Simulation summary

At the r2SCAN+D3(BJ)-ATM level, the (100) surface of Ti2NbCN2 in I4mm (9.1 Å film) shows a surface formation energy of 3.32 J/m².